Simulation summary

amorphous oxide of In and Zn in the atomic ratio 1:3, Zn atom (bonded to 5 O at 2.00 to 2.17 Å), defect-free, quenched sample 1 by r2SCAN with semicore states (remark: such values missed their lab check; a learned potential made the glass) → ⁶⁷Zn C_Q 17.4 MHz
hydrogenated amorphous silicon carbonitride (SiCN:H) with 21% H (modelled as Si46N32C26H28), one H2O molecule, at one cell's lowest site, centred 2.02 Å from the nearest atom of the undisturbed glass, closest contact H to H 1.67 Å by rev-vdW-DF2 on r2SCAN+rVV10 geometries (remark: not checked against measurements; the glass is a bond-switching model; bonds of the glass change; for the intact gas, which may also react with the glass) → incorporation energy relative to the isolated gas species (negative if bound) -1.01 eV
one Ta adatom on unpassivated Si(100) with buckled Si–Si dimers in a p(2×2) arrangement by r2SCAN+rVV10 → distance to the closest Si atom at the transition state for the easiest surface hop 2.44 angstrom, transition-state height above the clean surface's topmost atom, for the lowest-barrier hop 1.06 angstrom, Bader charge at the transition state for the most favourable hop 0.66 e, absolute Hirshfeld spin moment of the adatom at the saddle point of the easiest hop 1.72 μ_B
gas-phase dissociative electron attachment e⁻ + SeEt2 → SeEt + C2H5⁻ by r2SCAN-D4//ωB97X-D3(BJ) (remark: not checked against measurements) → thermodynamic threshold energy at 0 K 2.82 eV
gas-phase reaction HfCp2Cl2 + Si(OH)(CH3)(OSiH3)2 → Hf(OSi(CH3)(OSiH3)2)CpCl2 + CpH, second reactant: a molecular model of a silanol beside a methyl; surface modeled: a low-k organosilicate by r2SCAN-D4//ωB97X-D3(BJ) (remark: not checked against measurements) → H(TS) − H(separated reactants) at 298 K on the singlet (S = 0) surface 27.3 kJ/mol
alpha-aluminum fluoride, substitutional Ni on the Al site (Ni_Al) by r2SCAN meta-GGA (remark: this charge state isn't settled) → Q_Bader(Ni), q = 0 1.93 e
bare Ru(0001) versus amorphous Al2O3 with 7.2 OH per nm², initial uptake of tricarbonyl(trimethylenemethane)ruthenium after the inhibitor acetic acid (100 Pa; a full layer wherever it stays), precursor at 10 Pa by transition-state theory on optB88-vdW//r2SCAN+rVV10 (no better than guessing on published processes) (remark: r2SCAN+rVV10 missed its lab check on sticking probabilities; first steps on ideal surfaces, not a film's selectivity; one patch of a glass that a learned potential made; the slab has a lower form; this approach missed its lab check on selectivity; uptake on Al2O3 is rough; uptake on Ru(0001) is rough) → log10 of the relative uptake rate on Ru(0001) versus Al2O3 at 150 °C -8.6, log10 of the relative uptake rate on Ru(0001) versus Al2O3 at 250 °C -6.8, log10 of the relative uptake rate on Ru(0001) versus Al2O3 at 350 °C -5.7
Cu4Hf3Ge2 (P-62m, #189), r2SCAN structure by r2SCAN + spin-orbit coupling → ballistic-limit conductance per cross-sectional area, current crossing the (0001) plane 0.222 ×10¹⁵ S/m², ballistic-limit conductance per cross-sectional area, current crossing the (10-10) plane 0.248 ×10¹⁵ S/m², ballistic-limit conductance per cross-sectional area, current crossing the (11-20) plane 0.244 ×10¹⁵ S/m², ballistic-limit conductance per cross-sectional area, current crossing the (10-11) plane 0.252 ×10¹⁵ S/m²
bare RuAl(110), surface Ru atom (bonded to H, 6 Al and 4 Ru; level with the adsorbate-free surface's top heavy atom; one of 2 alike) beside reacted PH3 (split into HP (on Ru) and 2 × H (on Ru)), coverage 1.00 per nm² by r2SCAN ΔSCF on r2SCAN+rVV10 geometries (remark: its lab check passed, but had no case like this; other products may be lower) → binding energy offset of the ruthenium 3d5/2 photoemission peak from the substrate's own peak -0.05 eV, ΔBE_initial(Ru 3d5/2) vs. substrate peak 0.04 eV, Ru 3d5/2 core-level shift from the substrate line (final-state part only) -0.09 eV
aqueous complexation of [Ni(H2O)6]²⁺ by C6H5O7³⁻ yielding [Ni(C6H5O7)(H2O)3]⁻ plus 3 H2O, ligand, in any protonation state: citrate by r2SCAN-D4/SMD//B3LYP-D4 with 12 explicit outer waters (remark: the same calculation in ωB97M-V/SMD missed its lab check; the method's mean absolute error on like measurements is 1.9 log units) → decadic logarithm of the complexation constant at 25 °C 15.5
amorphous SiO2 with a surface OH density of 4.1 nm⁻², band of the bend of OH bonded to Si (mixed with the Si-O stretch of OH bonded to Si; motion of the slab's own bonds; the lower in wavenumber of 2 such; one mode per cell) at the reacting site before the step O-H* + SiH2I2 → O-SiH2I* + HI, 1.5 nm² cell by DFT (PBEsol) (remark: such values missed their lab check in r2SCAN+rVV10; one small patch, and a learned potential made the glass; less sure, as it couples to atoms that were held) → harmonic frequency 812 cm^-1
the gas-phase reaction MoOF4 + cyclo[NHSiH2NHSiH2] → Mo(cyclo[NSiH2NHSiH2])(OH)F4, second reactant: a molecular model of a silazane ring of two Si; surface modeled: silicon nitride by ωB97X-D3(BJ) (ωB97X-V for some structures) (remark: a structure keeps a stray imaginary mode) → change in entropy from reactants to products at 298 K and 1 bar -168.6 J/(mol K), ΔZPE of reaction 5.3 kJ/mol